Calculated properties

At the r2SCAN+D3(BJ) level, Bi₂In₂Sb₂S₉ in C2/m shows an average first-shell bond length around the S site of 2.762 Å.

According to r2SCAN meta-GGA, Sr₃MoS₆ in C2/m has an average first-shell bond length around the S site of 2.395 Å.

According to HSE06+D3, C₆H₇NS₃ in P2₁/m has an average first-shell bond length around the S site of 1.692 Å.

According to r2SCAN meta-GGA, MgWS₄ in P2/c has an average first-shell bond length around the S site of 2.423 Å.

At the DFT (PBEsol) level, GdNbS₄ in C2/c shows an average first-shell bond length around the S site of 2.398 Å.

According to r2SCAN+rVV10, ZnWS₄ in C2/c has an average first-shell bond length around the S site of 2.376 Å.

At the r2SCAN+D3(BJ) level, C₈H₇SbS₂ in P2₁ shows an average first-shell bond length around the S site of 1.628 Å.

According to DFT (PBEsol), NaHgS in C2/m has an average first-shell bond length around the S site of 2.383 Å.

At the HSE06 hybrid DFT level, SrAuS₂ in C2/m shows an average first-shell bond length around the S site of 2.370 Å.

According to r2SCAN+D3(BJ), C₁₂H₈AgN₅S₃ in C2 has an average first-shell bond length around the S site of 1.683 Å.

At the rVV10 level, C₈H₈BrNS₂ in P2₁ shows an average first-shell bond length around the S site of 1.745 Å.

According to r2SCAN meta-GGA, CuAgS3 in C2 has an average first-shell bond length around the S site of 2.337 Å.